Simulation summary

1. Hf5VRu4 (P4/mmm), (110) surface, 4.5 Å film: PBEsol (remark: not the ground state; doubtful) DOS near E<sub>F</sub> (about ±0.2 eV) 0.774 states/eV per atom
2. ScPdAuAg (I-4m2), neutral H interstitial, 32-atom cell, from the pure elements: r2SCAN+SOC (remark: doubtful: it includes the strain energy of another functional's geometry) E<sub>f</sub> 0.12 eV
3. Nb<sub>16</sub>MoRh<sub>15</sub> (I4/mmm, #139): r2SCAN DOS near E<sub>F</sub> (about ±0.4 eV) 0.842 states/eV per atom
4. Ti<sub>3</sub>Ta<sub>2</sub>C<sub>4</sub>(001) (C2/m, #12), 19.6 Å film: SCAN+rVV10 (remark: doubtful: it includes the strain energy of another functional's geometry) surface energy σ 2.90 J/m^2
5. Mg2Sc3GaO8 (Cm), neutral Mg vacancy (site 2 of 2), 28-atom cell: r2SCAN calculated widest band gap in the vicinity of the Fermi level 3.247 eV, calculated gap between the highest occupied and lowest unoccupied levels 0.461 eV
6. PdCuZnAl(110) (P4mm, #99), 6.4 Å film: PBEsol electron work function 4.70 eV
7. Au<sub>4</sub>GeBi<sub>2</sub>(110) (P2<sub>1</sub>/m, #11), 9.0 Å film: PBEsol avg. NN distance r<sub>NN</sub> 2.699 Å, slab thickness d between the centres of the outermost atoms 7.518 Å, minimum nearest-neighbour distance 2.596 Å
8. CrAl(101) (P4/nmm, #129), 10.6 Å film: PBEsol DOS near E<sub>F</sub> (about ±0.2 eV) 0.670 states/eV per atom
9. Ba<sub>8</sub>Rh<sub>3</sub>Ag (R-3m, #166), neutral vacancy on the Rh sublattice, 24-atom cell, from the pure elements: PBEsol E<sub>f</sub> 0.10 eV
10. Cu5Co3Ni6 (Cm): PBEsol cell length a 20.58 Å, b-axis lattice constant 2.465 Å, c-axis lattice parameter 5.936 Å, calculated density 9.374 g/cm^3, avg. NN distance r<sub>NN</sub> 2.429 Å, β (conventional cell) 95.01 deg
11. Ti<sub>2</sub>Au (I4/mmm, #139): HISS DOS near E<sub>F</sub> (about ±0.4 eV) 0.364 states/eV per atom
12. Au<sub>2</sub>Cu<sub>2</sub>Sn (P4/mbm, #127): LDA DOS near E<sub>F</sub> (about ±0.2 eV) 0.249 states/eV per atom